formula & space group & case & theory & remark & result \\
\hline
low quartz (SiO$_{2}$) & - & Ga$_{\mathrm{Si}}$–N$_{\mathrm{O}}$ pair, charge -1, spin 1/2, about C1 symmetry, nucleus: O with 1 Si at 1.58 Å and 1 Ga at 1.81 Å, 2.98 Å from the atom with the most spin & r2SCAN on HSE06 geometries & in a test radical the isotropic part was over 25% off the all-electron value & ¹⁷O hyperfine coupling (A$_{xx}$ + A$_{yy}$ + A$_{zz}$)/3 -0.70 MHz; anisotropic part b of the ¹⁷O hyperfine interaction (A∥ = a$_{iso}$ + 2b) -1.66 MHz \\
amorphous phase of InGaZnO$_{4}$ (270 K/ps quench) & - & O atom (bonded to 4 In; 3.77 Å from the defect) at interstitial H (charge -1; as H on metal; nearest metals In at 1.8 Å, In at 1.9 Å, In at 2.6 Å, Zn at 3.2 Å and In at 3.6 Å) & DFT-r2SCAN & not checked against measurements; a learned potential made the glass; usually not the lowest form at this charge; without the cell's charged background, about 0.2 eV higher per unit of positive charge; with the core hole its sign may differ & ΔE$_{B}$(O 1s, initial state) with respect to the pristine-film O average -0.35 eV; defect-induced initial-state shift in the O 1s binding energy of the same atom -0.10 eV \\
SiBr* → Br* + Si* on Mo(111) & - & - & harmonic transition-state theory on optB88-vdW//rev-vdW-DF2 & the same calculation in rev-vdW-DF2 missed its lab check on barriers; no saddle, as the path falls straight to the products; a reactant or product has no intact minimum & log10 of the site-normalized backward rate constant in s⁻¹ at unit coverages, 300 °C 1.6 \\
monoclinic HfO2 & P21/c & Co on Hf's site, charge -2, spin 3/2, about C1 symmetry, nucleus: Hf with 7 O at 1.97 to 2.29 Å, 3.84 Å from the atom with the most spin & r2SCAN on HSE06 geometries & hardly checked against measurements for such a metal; the isotropic part lacks core polarization & ¹⁷⁷Hf Fermi contact hyperfine interaction 3.51 MHz; axial hyperfine constant b of hafnium-177 with A∥ = a + 2b 0.20 MHz \\